First-principles data

CoZn2Si (P2_1); r²SCAN; density: 7.37 g/cm³; energy above competing phases: 41 meV/atom; cohesive energy: 3.28 eV/atom; states at Fermi level: 0.21 per eV per atom
YRhSe3 (P-1), without spin polarization; r²SCAN+rVV10; density: 5.89 g/cm³; cohesive energy: 4.94 eV/atom; states at Fermi level: 0.113 per eV per atom
LiIn3 (Pnma); r²SCAN; density: 5.84 g/cm³; energy above competing phases: 45 meV/atom; cohesive energy: 2.35 eV/atom; states at Fermi level: 0.33 per eV per atom
Cu5FeGa2Rh4O13 (P-6m2); r²SCAN+U; density: 6.57 g/cm³; energy above competing phases: 36 meV/atom